Computed values

monoclinic intermetallic Ag₈Zn₂Ga [C2/m, No. 12] was studied in PBEsol, where its near-Fermi-level density of states (DOS, window half-width ≈ 0.4 eV) equals 0.266 states/eV per atom.
Within r2SCAN+rVV10, hexagonal AsRh₆Sb₃Sr [P-6m2, No. 187] is found to have a near-Fermi-level density of states (DOS, window half-width ≈ 0.4 eV) of 0.445 states/eV per atom.